First-principles data

Compound	Space group	Case	Theory	Remark	Result
solid C8H24B2N2 (SMILES CC(C)(C)[NH+]1[BH2-][NH+](C(C)(C)C)[BH2-]1)	-	molecular crystal, space group Pbca, 4 formula units per primitive cell	r²SCAN+rVV10//rev-vdW-DF2	the same calculation in rev-vdW-DF2 missed its lab check on differences between like compounds; melting and decomposition are ignored	log₁₀[p_vap(25 °C)/Pa] -0.8; log₁₀[p_vap(50 °C)/Pa] 0.4; log₁₀[p_vap(100 °C)/Pa] 2.4; log₁₀[p_vap(150 °C)/Pa] 3.9; sublimation temperature at 1 Torr vapor pressure 365 K
surface-hydroxylated (0001) α-Al₂O₃ (areal density of bridging OH = 15.3 nm⁻²)	-	Al atom (in C4H13AlNO; bonded to H, O and N, and to 3 O of the surface) of the adsorbed product of the step O-AlH2(NEtMe2)* + H2O → O-AlH(OH)(NEtMe2)* + H2 (earlier: AlH3(NEtMe2) binds at O-H and loses H as H2), adsorbed at a surface density of 0.73 × 10¹⁴ per cm²	PBEsol ΔSCF on r²SCAN+rVV10 geometries	not checked against measurements; the product may have lower forms	core-level Al 2p3/2 binding-energy shift (relative to Al bonded to 3 H and N in gaseous AlH3(NEtMe2)) -1.18 eV
interstitial H near the Ge(111)/GeO₂ interface	-	bonded to 2 Ge (charge +1) or 1 Ge (charge -1), 6.2 Å into Ge from interface 1	TASK	one site in one model; the same calculation in HSE06 missed its lab check	(+1/-1) charge transition level above the Ge VBM 0.25 eV
beta-silicon nitride	P6₃/m, no. 176	substitutional P impurity at the Si site, charge state -3, off-site P (interstitial–vacancy-like), free-carrier scattering neglected, defect concentration 1×10²⁰ cm⁻³	r²SCAN + T-matrix and Boltzmann transport	this method missed its lab check on dopants that give free carriers; the defect's scattering is probably a little low; this method makes the pure crystal's conductivity far too high	average phonon-defect scattering rate at 2 THz 0.85 ns⁻¹; average phonon-defect scattering rate at 3 THz 9.1 ns⁻¹; average phonon-defect scattering rate at 4 THz 24 ns⁻¹; average phonon-defect scattering rate at 6 THz 210 ns⁻¹; average phonon-defect scattering rate at 8 THz 210 ns⁻¹; average phonon-defect scattering rate at 12 THz 210 ns⁻¹
α-quartz SiO2	P3221	S on O's site next to a vacancy of Si, charge -1, spin 1/2, about C1 symmetry, nucleus: O with 2 Si at 1.61 to 1.80 Å, part of the defect, 2.74 Å from the atom with the most spin	r²SCAN on HSE06 geometries	this charge is never the stable one	CQ(¹⁷O) -6.47 MHz; spin density integrated over the atom's Voronoi cell 0.002 electrons
amorphous indium zinc oxide with an atomic In:Zn ratio of 5:1	-	O atom (of a hydroxyl; neighbours In at 2.18 Å (which has 6 O), In at 2.29 Å (6 O), In at 2.56 Å (6 O); H at 0.975 Å; 0.97 Å from the defect) at interstitial H (charge +1; as a hydroxyl; nearest metals Zn at 2.5 Å, In at 2.6 Å, In at 2.7 Å, In at 2.9 Å and In at 3.1 Å), spectrum broadened by 1 eV, photon energies calibrated using the experimental ZnO peak	r²SCAN with a full core hole	such values missed their lab check; a learned potential made the glass	O K-edge onset energy (σ = 0.25 Mb) 533.31 eV; O K-edge XAS intensity-weighted average energy (IWAE, 528–548 eV) 539.31 eV; energy position of peak 1 of 3 in the O K-edge X-ray absorption near-edge structure 534.8 eV; O K-edge NEXAFS peak energy (2nd peak out of 3) 538.0 eV; energy of the 3rd of 3 peaks in the O K-edge XAS spectrum 544.6 eV
alpha-gallium nitride	-	Mn-vacancy pair (Mn_Ga–v_N), charge +1, spin 2, about Cs symmetry, nucleus: Ga with 3 N at 1.93 to 1.95 Å, 3.26 Å from the atom with the most spin, mean of 2 alike	HSE06	the isotropic part lacks core polarization	smallest-magnitude principal value of the ⁶⁹Ga hyperfine tensor 12.5 MHz; middle principal value of A(⁶⁹Ga) by magnitude 13.0 MHz; gallium-69 hyperfine parameter along the principal axis of strongest coupling 16.5 MHz
hexagonal boron nitride	-	antisite N on the B sublattice, at the measured lattice, charge +1, spin 1/2, about D3h symmetry, nucleus: B with 3 N at 1.44 to 1.46 Å, 4.35 Å from the atom with the most spin, mean of 3 alike	r²SCAN on HSE06 geometries	-	¹¹B nuclear quadrupole coupling eQV_zz/h 3.72 MHz; spin density integrated over the atom's Voronoi cell 0.002 electrons
rhombohedral bismuth telluride	R-3m, no. 166	substitutional Mo impurity at the Bi site	r²SCAN+rVV10	-	net atomic charge of Mo from Bader analysis, defect charge state 0 0.94 e
magnesium aluminate spinel	-	substitutional Ag impurity at the Mg site, each chemical potential set to the energy per atom of the pure element	rev-vdW-DF2 with HSE06 band edges	not checked against measurements	midgap formation energy 6.80 eV; equilibrium charge state for a mid-gap Fermi level -1 e
surface AlH(CH₃)₂ splitting into AlH(CH₃) and CH₃, all adsorbed, on Al/Ni-terminated NiAl(110) precovered with 2.4 C5H5 (Cp) per nm²	-	in-plane cell area 1.64 nm²	RPBE//rev-vdW-DF2	this method puts whole depositions too far uphill; the layer rearranges into a higher form than its reference, and a lower one may exist; the search may have missed a lower arrangement of the layer	ΔEr (each adsorbed species calculated separately) 0.40 eV
polar o-phase (Pca21) HfO₂ (011) film with 8 layers of metal ions and vacuum on both sides	-	polarized along c, with F⁻ adsorbates on the positive surface and fluorine substituted for oxygen on the negative, each at a coverage of 2 per 37 Å²	r²SCAN+rVV10	not checked against measurements; the bare film is only metastable; it may have no barrier to the lower form; only metastable	ionisation potential shift relative to the clean slab (measured from the bulk valence band maximum, averaged over the two faces) -0.23 eV
titanium trialuminide (Al₃Ti)	I4/mmm, no. 139	freestanding [001]-oriented nanowire, 0.75 nm in diameter,, D0₂₂ structure, 24 atoms per repeat, Al₁₈Ti₆, 300 K, current along the wire axis	RPBE on rescaled r²SCAN geometries	not checked against measurements; partly reconstructed from the ideal cut; very sensitive to the Fermi level	ballistic conductance at E − EF = -0.2 eV 0.752 G₀; ballistic conductance at E − EF = -0.1 eV 0.625 G₀; ballistic conductance at E − EF = +0.1 eV 1.58 G₀; ballistic conductance at E − EF = +0.2 eV 1.15 G₀
CH₂C(C)C(C)CH₂(a) → CH₂C(C)CC(a) + CH₂(a), RuAl(110), Al/Ru termination	-	-	r²SCAN+rVV10//rev-vdW-DF2	the same calculation in rev-vdW-DF2 missed its lab check; the slab's lower magnetic state isn't used	energy barrier for the surface reaction from the adsorbed initial state 1.40 eV
the second intermediate in the aqueous cleavage of the Si-O bond of Si(OSiH3)F2-OSiH3 (a cluster model of SiO2) by water	-	1 further explicit water, in pure water, associative path; at this point: adduct	B3LYP-D4/C-PCM	-	length of the Si–O bond to the leaving group 1.949 Å
rock-salt CaO with 8 Zn for Ca in 16 formula units	-	one quasi-random cell, stress-free, space group P1, pseudocubic axes a ≤ b ≤ c	LDA	not checked against measurements	unit-cell dimension a 4.445 Å; b lattice parameter 4.537 Å; lattice constant c 4.552 Å; cell volume per formula unit 22.95 Å^3; max(abs(α − 90°), abs(β − 90°), abs(γ − 90°)) 0.3 degrees
clean Cu(111) surface	-	Zn atom (bonded to 2 C, and to 2 Cu of the surface) of intact adsorbed ZnEt2, adsorbed at a surface density of 0.67 × 10¹⁴ per cm²	RPBE ΔSCF on r²SCAN+rVV10 geometries	not checked against measurements; at best metastable, as a reacted form is lower	work-function-corrected Zn 2p3/2 core-level shift relative to Zn bonded to 2 C in gaseous ZnEt2 (adsorbate-free surface Φ added) -2.49 eV
clean Ta(110) surface	-	C atom (bonded to 3 H and C; one of 2 alike) of intact adsorbed iPrOH, adsorbed at a surface density of 0.81 × 10¹⁴ per cm²	r²SCAN+rVV10	at best metastable, as a reacted form is lower	d_C-H 1.09 Å; C-C bond distance 1.51 Å; vertical distance above the highest heavy atom of the adsorbate-free surface 3.9 Å
w-aluminum nitride	-	Ge-vacancy pair (Ge_Al–v_N), charge -3, spin 1/2, about Cs symmetry, nucleus: Al with 3 N at 1.91 to 1.92 Å and 1 Ge at 2.37 Å, 2.37 Å from the atom with the most spin	r²SCAN on HSE06 geometries	-	²⁷Al quadrupolar coupling constant -4.61 MHz; spin density integrated over the atom's Voronoi cell 0.025 electrons
La in place of Hf in the a-HfO₂ stack between TiN(001) electrodes	-	site coordinated to 1 N and 5 O, 2.5 Å from the electrode's surface plane at interface 1, 8.6×10¹³ cm⁻²	LAK	one site in one model; includes a wider rearrangement of the stack; not checked against measurements	energy to form the defect with electrons exchanged at the electrode Fermi level and atoms with dhcp lanthanum and hcp hafnium -0.32 eV
Ge(SiH₃)₂(OH)-SiH₃ + NH₄⁺/F⁻ (aqueous Ge–Si cleavage, SiGe cluster model)	-	explicit solvation by 3 extra waters, 1 molar etchant in preassociated form, direct channel, not via an adduct	LC-ωPBE-D3(BJ)/SMD//B3LYP-D4	this method missed its lab check	complexation free energy at 25 °C (reactant complex minus separated reactants) 24.8 kJ mol⁻¹; G_rel of the intermediate after bond scission and attachment of a new group to the center (25 °C, reference: separated reactants) 150.6 kJ mol⁻¹; free energy of the hydrogen-transfer transition state TS2 with respect to the isolated reactants at 25 °C 150.0 kJ mol⁻¹; Gibbs energy ΔG of the post-reactive complex relative to the reactants at infinite separation (25 °C) 34.3 kJ mol⁻¹
a free-standing (100) film of 3 cation layers cut from tetragonal (P42/nmc) Hf0.5Zr0.5O2	-	indexed on a 3.6 × 3.6 × 5.2 Å cell, Hf and Zr in alternate planes, bare	r²SCAN+rVV10	this method missed its lab check; the film left that phase as it relaxed, and what it became depends on the search	relative change in interlayer spacing from the bulk value for cation layers 1 and 2 (layer 1 at the face with the higher vacuum level) -9.9 %; relative change in interlayer spacing from the bulk value for cation layers 2 and 3 (layer 1 at the face with the higher vacuum level) -5.1 %
initially clean a-InGaZnO₄ carrying 6.0 HF per square nanometre	-	recoil ejection of F from the surface, one trajectory following a 6.129 eV push of F directly away from the surface along its normal, 1 F-Zn and 1 F-In bonds holding it, 0.38 Å beneath the uppermost atom, 1.16 nm² cell at 0 K	r²SCAN molecular dynamics	the fragment may still share charge with the slab where its flight was stopped; a learned potential made the glass	ΔPE at 6.98 fs 0.78 eV; ΔPE at 14.68 fs 1.94 eV; ΔPE at 21.92 fs 2.74 eV; ΔPE at 30.92 fs 3.46 eV; ΔPE at 41.42 fs 3.93 eV; ΔPE at 53.42 fs 4.11 eV
heavily doped InSb (F-43m) with 3.12% substitution of In by Cd ([Cd] = 4.5×10²⁰ cm⁻³)	-	neutral dopants in a periodic supercell, lattice constants fixed at the undoped r2SCAN+rVV10 values, without SOC	HSE06 on r²SCAN geometries	not checked against measurements	depth of the Fermi level below the VBM 0.201 eV; CBM position above EF 0.510 eV
reaction Rh(C2H4)2(acac)* → Rh(C2H4)2* + acac* on Rh(211) precovered with 5.6 Al per nm²	-	1.78 nm² cell, acac: acetylacetonate	rev-vdW-DF2	this method missed its lab check on clean surfaces' barriers	apparent activation barrier, referenced to the gas-phase reactant -2.60 eV
gas-phase protolysis Sc(acac)3 + HI → Sc(acac)2I + Hacac	-	Hacac: acetylacetone (enol), acac: acetylacetonate	transition-state theory with Eckart tunneling on PW6B95-D3(BJ)//ωB97X-D3(BJ)	the same calculation in ωB97M-V missed its lab check on rates; overstated, as the saddle lies below the reactants	log₁₀ of the second-order rate constant (cm³ molecule⁻¹ s⁻¹) in the infinite-pressure limit at 100 °C -15.0; log₁₀ of the second-order rate constant (cm³ molecule⁻¹ s⁻¹) in the infinite-pressure limit at 200 °C -15.0; log₁₀ of the second-order rate constant (cm³ molecule⁻¹ s⁻¹) in the infinite-pressure limit at 300 °C -14.9; log₁₀ of the second-order rate constant (cm³ molecule⁻¹ s⁻¹) in the infinite-pressure limit at 400 °C -14.9
tetragonal (P42/nmc) Hf0.25Zr0.75O2 with Ga on 12.5% of the cation sites and compensating vacancies on 3.12% of the O sites	-	stress-free, one quasi-random Zr21Hf7Ga4O62 cell	PBEsol	not checked against measurements; the tetragonal cell is distorted, and is tetragonal only on average	shortest lattice parameter of the pseudocubic cell 5.051 Å; pseudocubic lattice parameter bpc, with apc ≤ bpc ≤ cpc 5.076 Å; longest edge of the pseudocubic cell 5.136 Å
amorphous indium gallium oxide with an atomic In:Ga ratio of 1:5	-	Ga atom (bonded to 5 O; to 4 O without the defect; 2.37 Å from the defect) at interstitial H (charge -1; as a hydroxyl; nearest metals Ga at 2.4 Å, Ga at 2.7 Å, In at 2.7 Å, Ga at 2.8 Å and In at 3.2 Å)	r2SCAN	such values missed their lab check; a learned potential made the glass; it may ionize in a larger cell; metals trap two of the electrons, and in HSE06 such forms are almost never as stable as charge +1; the sign means little, as η is near 1	⁷¹Ga QCC (C_Q) 16.7 MHz; EFG asymmetry parameter η 0.94
transition state of the gas-phase abstraction Rh(Me-amd)(CO)2 + O → Rh(CH3NC(CH3)NCH2)(CO)2 + OH	-	triplet path; Me-amd: N,N'-dimethylacetamidinate	ωB97X-D3(BJ)	-	distance between the C and H atoms of the bond being broken 1.29 Å; MBO of the breaking C–H bond 0.60; distance between the O and H atoms of the bond being made 1.26 Å; Mayer bond order of the incipient O···H bond 0.42
clean Ir(111) surface	-	band of the antisymmetric N-C stretch of CH3 bonded to N (mixed with the rock of CH3 bonded to N; the lower in wavenumber of 2 such; one mode per cell) at the reacting site before the step NMe2* + H* → HNMe2 (earlier: HNMe2 dissociates at a bond to H), in-plane cell area of 1.0 nm²	rev-vdW-DF2	-	average length of the stretching bonds 1.475 Å
germanium (Ge)	Fd-3m, no. 227	titanium on the germanium site at the undissociated screw dislocation, Burgers vector 1/2⟨110⟩, line along ⟨110⟩, core structure: glide set, reconstructed with a double period, one defect per 16.1 Å of line	dielectric-dependent r²SCAN hybrid on r²SCAN geometries	the same calculation in r2SCAN missed its lab check in Si; the clean core has a lower form, which was corrected for; an electronic state is unsure	defect–dislocation binding energy (>0 attractive), Fermi level 48% up the band gap, core charge -1, bulk charge 0 1.17 eV
elementary step AlCl₃* → AlCl₂* + Cl* over Al/Rh-terminated RhAl(110) with 15.8 Al adatoms per nm²	-	in-plane cell area 1.01 nm²	rev-vdW-DF2	the surface itself rearranges	dTS(Al-Cl), breaking bond 3.14 Å; magnitude of the TS imaginary frequency with the slab atoms held fixed 63 cm⁻¹; net QTAIM charge on the adsorbate in the transition state -1.37 e; ZPE correction to the forward barrier -0.02 eV